DFT results

We ran HSE06+D3 on Na2H16SO12 (space group P-1) (+2.25% biaxial strain in the (001) plane) and found that its lattice parameter along the a axis is 8.057 Å, its lattice parameter b is 8.251 Å, its lattice parameter c is 8.060 Å, its density is 1.784 g/cm3, its mean NN distance is 1.145 Å and its minimum distance from Na to its nearest neighbors is 2.351 Å.